Computed values

formula & case & functional & remark & ¹⁷O quadrupolar coupling constant C_Q [MHz] & η$_{Q}$ \\
\hline
amorphous InGaZnO4 of low density (5.24 g/cm³) & O atom (neighbours Ga at 1.83 Å (which has 4 O), Zn at 2.03 Å (4 O), Zn at 2.03 Å (4 O), Zn at 2.22 Å (3 O); 2.85 Å from the defect) at interstitial H (charge -1; as H on metal; nearest metals Zn at 1.6 Å, Zn at 2.6 Å, Ga at 2.7 Å, Zn at 3.1 Å and In at 3.1 Å) & LAK on r²SCAN geometries & such values missed their lab check; a learned potential made the glass; usually not the lowest form at this charge & 3.03 & 0.72 \\